When CuAl3 (space group P4/mmm) is calculated with PBEsol, the E_f is -0.10 eV per atom.
When ordered Sc0.5In0.5N (space group R-3m) is calculated with LDA (remark: doubtful: it includes the strain energy of another functional's geometry), the E_f is -1.14 eV per atom.